DFT results

[DFT-PBE] KYSO (No. 10) (remark: doubtful: it includes the strain energy of another functional's geometry): energy of mixing from KYS2 and KYO2 in the R-3m structure = 135.7 meV/atom